Computed values

[r2SCAN] orthorhombic TaPd5 in Cmmm, (010) surface plane: vacuum work function = 4.4 eV
[r²SCAN+U] Al4V2O9 in P-3c1: calculated electronic band gap = 1.1 eV
[Boltzmann equation in r²SCAN+U] monoclinic Ca2TaMoO6 in P21/c, temperature: 300, grain: 50: mean fractional linewidth ⟨Γ/ω⟩ at T = 300 K from the r2SCAN+U phonon Boltzmann equation = 1.84 %, κ_C/(κ_P + κ_C) at T = 300 K (r2SCAN+U phonon BTE) = 7.95 %
[linear response in r²SCAN] tetragonal Sc5SiSe4 in I4/m: electron-phonon coupling constant λ = 0.34